Computed values

We ran r2SCAN+rVV10 on Be+Ge co-substituted rocksalt AlN (cation-site fractions: 25% Be, 25% Ge) (σ = 0, single SQS configuration, Al24Be12Ge12N48) and found that its mean Bader charge on Al atoms is 2.54 e, its mean Bader charge on Ge atoms is 2.20 e, its mean Bader charge on Be atoms is 1.74 e and its mean Bader charge on N atoms is -2.25 e.
We ran r2SCAN on V-for-Zr substitution in amorphous ZrB2 (averaged over the different sites) (remark: a learned potential made the glass) and found that its atoms-in-molecules (AIM) charge on V is 1.05 e, its volume enclosed by the zero-flux surfaces around V is 11.2 Å³, its magnetic moment of V is 0.3 μB and its nearest-neighbour distance from V is 2.23 Å.